- tetragonal Nb2RuB2 (space group P4/mnc): linear response in r2SCAN λ 0.60
- monoclinic VB3 (space group C2/m), spin-orbit: if heavy: linear response in r2SCAN λ 0.21
- tetragonal TiNb3Zn (space group I4mm), spin-orbit: if heavy: linear response in r2SCAN λ 1.15
- monoclinic Co3BeSi4 (space group C2/m): linear response in r2SCAN λ 0.51